Computed values

compound; space group; system; functional; remark; result
corundum (Al₂O₃); -; Cl_O–N_O, charge +1, spin 1/2, about C1 symmetry, nucleus: O with 4 Al at 1.86 to 1.98 Å, 2.71 Å from the atom with the most spin; HSE06 hybrid DFT; -; "¹⁷O isotropic hyperfine coupling constant -3.21 MHz; ¹⁷O dipolar hyperfine coupling T (A∥ = a_iso + 2T) -2.80 MHz; ¹⁷O C_Q 2.36 MHz; η_Q 0.48; site spin magnetisation (Voronoi-cell integration) 0.014 electrons; p-projected spin magnetization within the atom's PAW sphere 0.012 electrons"
HfO2; Pca21; Sc on Hf's site next to Zr on Hf's site, charge 0, spin 1/2, about C1 symmetry, nucleus: O with 3 Hf at 2.04 to 2.16 Å, 2.74 Å from the atom with the most spin; HSE06 hybrid DFT; the electron may be partly the host's own; "¹⁷O isotropic hyperfine coupling constant -5.24 MHz; ¹⁷O dipolar hyperfine coupling T (A∥ = a_iso + 2T) -4.84 MHz; ¹⁷O C_Q 2.37 MHz; η_Q 0.68; site spin magnetisation (Voronoi-cell integration) 0.025 electrons; s-orbital spin population in the atom's PAW sphere 0.001 electrons"